Calculated properties

DFT-PBEsol gives the (0 0 1) surface of ZrTiSi [No. 139] (22.0 Å film) a surface energy of 2.00 J/m2.
SG4 gives the (100) surface of AuSn5Sb4 [I4/mmm] (4.2 Å film) (remark: doubtful: it includes the strain energy of another functional's geometry) a surface energy of 0.42 J/m2.
vdW-DF-cx gives the (0 1 0) surface of double perovskite LiLa2SbO6 (5.7 Å film) (remark: doubtful: it includes the strain energy of another functional's geometry) a surface energy of 1.48 J/m2.
DFT-PBEsol predicts that the (11-20) surface of ordered SrMg0.5Zn0.5 [No. 160] (7.1 Å film) has a surface energy of 0.54 J/m2.
vdW-DF3-opt1 predicts that the (001) surface of TiTa [P4/nmm] (6.4 Å film) has a surface energy of 1.72 J/m2.
DFT (r2SCAN) gives the (1 1 0) surface of Mg8Pt2Ni [No. 12] (8.5 Å film) a surface energy of 1.04 J/m2.
DFT-PBEsol gives the (11-20) surface of Ga2AlBAs4 [No. 160] (9.6 Å film) a surface energy of 0.57 J/m2.
r2SCAN+D3(BJ)-ATM gives the (1 0 0) surface of MgCu5 [No. 12] (15.5 Å film) (remark: doubtful: it includes the strain energy of another functional's geometry) a surface energy of 2.01 J/m2.
PET-MAD-S 1.6 (machine-learned potential) gives the (100) surface of CaLa2Ru [C2/m] (12.6 Å film) a surface energy of 0.44 J/m2.
AM05 gives the (110) surface of Au8Ag3In2 [Cmmm] (21.0 Å film) (remark: doubtful: it includes the strain energy of another functional's geometry) a surface energy of 0.99 J/m2.
hybrid DFT (HSE06) gives the (110) surface of Cu2SnS2Se [Cmc21] (17.3 Å film) (remark: doubtful: it includes the strain energy of another functional's geometry) a surface energy of 0.49 J/m2.
DFT-PBEsol predicts that the (10-10) surface of La4AuAg2Ga [R-3m] (6.1 Å film) has a surface energy of 0.95 J/m2.
hybrid DFT (HSE06) gives the (11-20) surface of Sc4C2F [R-3m] (6.6 Å film) (remark: doubtful: it includes the strain energy of another functional's geometry) a surface energy of 1.72 J/m2.
DFT-PBEsol gives the (110) surface of LuZn2 [Imma] (9.1 Å film) a surface energy of 1.59 J/m2.
r2SCAN+rVV10 gives the (1 1 0) surface of NiBi2 [No. 205] (9.2 Å film) (remark: doubtful: it includes the strain energy of another functional's geometry) a surface energy of 0.74 J/m2.
DFT (r2SCAN) predicts that the (10-11) surface of Y4Ir2Pd [R-3m] (8.2 Å film) has a surface energy of 1.41 J/m2.
SOGGA predicts that the (1 0 0) surface of Y4N3 [No. 139] (7.3 Å film) (remark: doubtful: it includes the strain energy of another functional's geometry) has a surface energy of 1.16 J/m2.
hybrid DFT (HSE06) predicts that the (0 1 0) surface of ordered AlAs0.5Sb0.5 [No. 26] (21.7 Å film) has a surface energy of 0.60 J/m2.
r2SCAN+SOC gives the (10-11) surface of La4InGa2 [R-3m] (4.5 Å film) a surface energy of 0.83 J/m2.
hybrid DFT (HSE06) gives the (0001) surface of Pd3AuBi2Sb6 [No. 148] (11.1 Å film) (remark: doubtful: it includes the strain energy of another functional's geometry) a surface energy of 0.75 J/m2.
hybrid DFT (HSE06) predicts that the (110) surface of Mg2TaPt3 [P4/mmm] (8.1 Å film) (remark: doubtful: it includes the strain energy of another functional's geometry) has a surface energy of 1.89 J/m2.
DFT (r2SCAN) gives the (311) surface of PtAg3 [Pm-3m] (4.8 Å film) a surface energy of 1.26 J/m2.
PET-OMat-S (machine-learned potential) gives the (1 0 0) surface of HfNiSi2 [No. 129] (3.7 Å film) a surface energy of 1.74 J/m2.
SCAN+rVV10 gives the (1 0 0) surface of Ta3Mo [No. 51] (9.2 Å film) (remark: doubtful: it includes the strain energy of another functional's geometry) a surface energy of 2.87 J/m2.